DFT-LDA gives MoSSe [P-3m1] (P-3m1 order with 10% unlike pairs) (remark: doubtful: it includes the strain energy of another functional's geometry) an energy per atom referenced to the P$\bar{6}$m2-ordered phase with 30% unlike pairs of -2.581 meV atom⁻¹.